DFT results

Within RPBE, CuPF4 (Cmmm, No. 65) (at p = 12 GPa) is found to have a net spin moment of 0.02 μB per atom.
Within r2SCAN+D3(BJ), VOCl (Pmmn, No. 59) (biaxially strained by +2.25% in the (001) plane, cell otherwise fixed) is found to have a net spin moment of 0.67 μB per atom.
CuZn3O4 (C2/m) (-1.5% biaxial strain in the (001) plane, other dimensions held) was studied in PBE, where its net spin moment equals 0.12 μB per atom.
Fe2PtNi (Pmmm, No. 47) (biaxially strained by +1.6% in the (010) plane, cell otherwise fixed) was studied in PBEsol, where its net spin moment equals 1.62 μB per atom.